* Heusler ZnNi$_2$Ge: rSCAN mean atomic volume 11.8 Å³/atom
* AgTlTe (Pnma): r2SCANh calculated band gap 1.31 eV
* GaNbO4 (F-43m), -0.75% uniaxial strain along [110]: r2SCAN strain energy 0.236 meV per atom, stress along the uniaxial loading direction (positive for tension) -0.402 GPa
* PtCu$_3$Mo$_4$ (Fmm2): SevenNet-l3i5 (machine-learned potential) ΔH$_f$ 0.10 eV/atom
* WPt2 (Immm): r2SCAN+D3(BJ)-ATM density of states N(E) averaged over approximately E$_F$ ± 0.2 eV 0.532 states/eV per atom, mean carrier speed at the Fermi energy 5.869 10⁵ m/s
* GaZrN2 (C2/m): rSCAN calculated band gap 0.00 eV
* Hf$_2$BSe (R3m), at the lattice parameters of Hf$_2$CSe: r2SCAN density of states N(E) averaged over approximately E$_F$ ± 0.2 eV 0.371 states/eV per atom, mean carrier speed at the Fermi energy 4.779 10⁵ m/s, isotropically averaged Drude plasma energy 3.890 eV, ab-plane unscreened plasma frequency 4.434 eV, Drude ħω_p (c-axis component) 2.462 eV, orientation-averaged ρλ product 16.32 10⁻¹⁶ Ω m²
* CuFeN (P4/nmm), at 8 gigapascals: TPSS magnetic moment 0.83 Bohr magnetons per atom
* GaAl2P3 (I-4m2), -2% biaxial strain in the (001) plane: MS-B86bl strain energy 6.884 meV per atom, mean in-plane normal stress in the tension-positive convention -2.688 GPa
* Zn$_2$HgSSe$_2$ (Cm): HSEsol calculated minimum direct band gap 1.316 eV
* V$_2$WTa$_2$C$_5$ (P3m1): PET-OMat-S (machine-learned potential) mean atomic volume 10.5 Å³/atom
* IrHf$_2$Si$_2$ (Immm): r2SCAN ΔH$_f$ -0.99 eV/atom